| compound | space group | case | functional | remark | result |
|---|---|---|---|---|---|
| Sn4SSeTe2 | R3m | at 3 GPa | PBEsol | - | lowest q = 0 optical phonon frequency ν_opt (minus sign if imaginary) 52.12 cm⁻¹ |
| Ge3Ga3Sb3SeS2 | P31m | +2% uniaxial strain along [11-20] | rVV10 | - | lowest q = 0 optical phonon frequency ν_opt (minus sign if imaginary) 50.43 cm⁻¹ |
| In3Al2P3As2 | No. 44 | - | MACE-MPA-0 (machine-learned potential) | - | lowest q = 0 optical phonon frequency ν_opt (minus sign if imaginary) 54.26 cm⁻¹ |
| Na2InNbO4 | I-42m | - | GAM | doubtful: it relaxed to a cell whose proportions differ from the given one's by over 8% | lowest q = 0 optical phonon frequency ν_opt (minus sign if imaginary) -71.54 cm⁻¹; average electronic part of the relative permittivity 3.824; isotropically averaged refractive index n(λ → ∞) 1.955; extraordinary minus ordinary refractive index -0.171 |
| LiCuS | F-43m | - | PET-OMat-S (machine-learned potential) | - | lowest q = 0 optical phonon frequency ν_opt (minus sign if imaginary) 142.8 cm⁻¹ |
| LiBiOSe | No. 129 | -2.25% biaxial strain parallel to (001), zero out-of-plane strain | r2SCAN | - | lowest q = 0 optical phonon frequency ν_opt (minus sign if imaginary) 56.69 cm⁻¹; average electronic part of the relative permittivity 7.660; isotropically averaged refractive index n(λ → ∞) 2.768; extraordinary minus ordinary refractive index -0.276 |
| NbVInC | P-3m1 | - | PBEsol | - | lowest q = 0 optical phonon frequency ν_opt (minus sign if imaginary) 67.86 cm⁻¹; ab-plane electron-phonon resistivity at 300 K 33.82 μΩ cm; phonon-induced electrical resistivity in the c direction at 300 K 93.71 μΩ cm; EPC constant λ 0.490; average distance an electron travels between collisions at 300 K 3.912 nm |
| NaHS | No. 11 | - | CAM-B3LYP | - | lowest q = 0 optical phonon frequency ν_opt (minus sign if imaginary) 84.77 cm⁻¹ |
| CaSb2S3O | No. 8 | with the lattice vectors of CaIn2S3O | r2SCAN | - | lowest q = 0 optical phonon frequency ν_opt (minus sign if imaginary) -134.1 cm⁻¹ |
| WPt5 | No. 189 | - | EAM (force field) | - | lowest q = 0 optical phonon frequency ν_opt (minus sign if imaginary) 51.76 cm⁻¹ |
| NbPt3 | Pm-3m | -0.5% biaxial strain in the (001) plane | PBEsol | - | lowest q = 0 optical phonon frequency ν_opt (minus sign if imaginary) 105.1 cm⁻¹ |
| BePbSb2 | I-42d | +2% biaxial strain in the (100) plane | PBEsol | - | lowest q = 0 optical phonon frequency ν_opt (minus sign if imaginary) 41.30 cm⁻¹ |
| RbZnP | No. 194 | - | PET-OMat-S (machine-learned potential) | - | lowest q = 0 optical phonon frequency ν_opt (minus sign if imaginary) 48.96 cm⁻¹; mean phonon thermal conductivity κph at a temperature of 300 K 3.683 W/(m·K); lattice thermal conductivity κ⊥ (normal to c) at 300 K 4.710 W/(m·K); lattice thermal conductivity parallel to c (300 K) 1.629 W/(m·K); isotropic average of the lattice thermal conductivity tensor at 300 K in the absence of isotopic disorder 3.829 W/(m·K) |
| Ga4N2PAs | No. 6 | - | HSE06 | - | lowest q = 0 optical phonon frequency ν_opt (minus sign if imaginary) 66.19 cm⁻¹ |
| SrMgF4 | No. 88 | - | r2SCAN | - | lowest q = 0 optical phonon frequency ν_opt (minus sign if imaginary) 73.61 cm⁻¹; average electronic part of the relative permittivity 2.052; isotropically averaged refractive index n(λ → ∞) 1.433; extraordinary minus ordinary refractive index 0.005 |
| Pb2InO3F | No. 129 | - | SevenNet-0 (machine-learned potential) | - | lowest q = 0 optical phonon frequency ν_opt (minus sign if imaginary) -136.8 cm⁻¹ |